BaS(100)/TaON(11-1) junction by r²SCAN+rVV10 -> work of separation W_sep 0.676 J/m2, shortest interatomic distance across the interface 2.60 angstrom, interface dipole potential -1.64 eV
Ru(10-10)/CoGa(110) junction by r²SCAN+rVV10 -> work of separation W_sep 4.15 J/m2, shortest interatomic distance across the interface 2.21 angstrom, Φ(Ru) − Φ(CoGa) -0.172 eV